Simulation summary

At the GW (G₀W₀@r2SCAN) level, Cu₃NbSe₂Te₂ [#35] shows a computed smallest direct gap of 2.197 eV.

At the GLLB-SC level, GeS₂ [#122] (+1.2% [110] uniaxial strain) shows a computed smallest direct gap of 4.399 eV.

At the evGW@r2SCAN level, Sr₂CP₂BrI [#8] shows a computed smallest direct gap of 3.588 eV.

According to HSE, MgCd₂ZnSO₃ [#6] (+0.8% [010] uniaxial strain) has a computed smallest direct gap of 1.763 eV, an energy relative to the unstrained cell of 0.279 meV/atom and a uniaxial stress, positive in tension of 0.705 GPa.